Computed values

PBEsol + Landauer transport predicts that Al-decorated Σ3 (112)[1-10] coherent twin boundary of bcc W (substituted for W, areal solute concentration 2.71 atoms/nm²) (remark: the same calculation in r2SCAN missed its lab check on pure metals' clean boundaries; may not be converged) has an impurity-induced excess boundary resistance (resistance × area) of 0.377 fΩ m², a resistance–area product (RA) of 1.34 fΩ m², a mean electron reflectivity of 55.3 % and a G/A (Landauer) of 0.4123 ×10¹⁵ S/m².

r²SCAN + Landauer transport gives copper at a Σ5 (001) twist grain boundary in face-centered cubic iridium (substituted for Ir, areal solute concentration 1.35 atoms/nm²) (remark: this method missed its lab check on pure metals' clean boundaries; may not be converged) an impurity-induced excess boundary resistance (resistance × area) of 0.062 fΩ m², a resistance–area product (RA) of 0.666 fΩ m², a mean electron reflectivity of 57.4 % and a G/A (Landauer) of 0.8626 ×10¹⁵ S/m².

r²SCAN + Landauer transport predicts that W at the Σ5 (001) twist grain boundary in fcc Rh (substituting for Rh, 1.38 solute atoms per nm²) (remark: this method missed its lab check on pure metals' clean boundaries; may not be converged) has an impurity-induced excess boundary resistance (resistance × area) of 0.041 fΩ m², a resistance–area product (RA) of 0.439 fΩ m², a mean electron reflectivity of 51.1 % and a G/A (Landauer) of 1.164 ×10¹⁵ S/m².

r²SCAN + Landauer transport predicts that substitutional Ti on the Co sublattice at the Σ3 (112)[1-10] symmetric tilt boundary in fluorite CoSi2 (boundary loaded with 2.89 solute atoms per nm²) (remark: this method missed its lab check on pure metals' clean boundaries; may not be converged) has an impurity-induced excess boundary resistance (resistance × area) of 0.23 fΩ m², a resistance–area product (RA) of 1.93 fΩ m², a mean electron reflectivity of 61.1 % and a G/A (Landauer) of 0.3160 ×10¹⁵ S/m².